Simulation summary

Crystal & Space group & Theory & Result \\
\hline
NpPbLi2Cl8 & P-1, no. 2 & r²SCAN+rVV10 & n-type DOS effective mass 13 mₑ; N_c at 300 K 1.2e+21 per cm³; energy difference from the first conduction band to the next with the same spin 0.03 eV; separation between the spin-up and spin-down conduction band minima 0.51 eV; effective mass of a hole (m*_h) 2.7 mₑ; hole DOS mass m_dh 2.2 mₑ \\
Zr4As3P & P-3m1, no. 164 & r²SCAN & volume per atom 20.0 A^3/atom \\
Ba2GeN2 & Cmce, no. 64 & r²SCAN & electron occupation of the 2p subshell per nitrogen atom 4.4; N 2p-band center vs. E_F (occupied states) -2.32 eV \\
Al2TlKI8 & R-3, no. 148 & r²SCAN+rVV10 & theoretical band gap 3.68 eV \\